- bare Ru(0001), reaction MoO2Cl2 → MoO2Cl* + Cl*, 1.01 nm² cell: optB88-vdW//r2SCAN+rVV10 (remark: not checked against measurements) energy of the adsorbed products relative to the separated reactants, with surface annealing -3.57 eV
- (101)-oriented α-cristobalite SiO2 with 4.9 single surface silanol groups per square nanometer, etch step (*O)SiF3 + H2S(g) → *OH + SiF3(SH)(g) (H2S breaking the last Si-O back bond; once the site has reacted with 2 HF), 1.63 nm² surface cell: r2SCAN+rVV10 vacuum-aligned highest occupied level of the product slab, free of gaseous products -8.05 eV, bottom of the slab's unoccupied states relative to vacuum at the end of the step, with any evolved gas removed -1.43 eV, Δμ_⊥ per cell (outward positive, post-step minus pre-step surface, any gas product gone) 0.12 e Å